PBE predicts that rocksalt TiN has a density of states at the Fermi level of 0.430 states/eV per atom.

PBEsol gives TaTi (Cmmm) (-1% equibiaxial strain in (010)) a density of states at the Fermi level of 1.771 states/eV per atom, a ⟨v$_F$⟩ of 3.557 10⁵ m/s, an energy difference ΔE with respect to the unstrained lattice of 1.974 meV atom⁻¹ and an average in-plane normal stress (+ tensile, − compressive) of -1.831 GPa.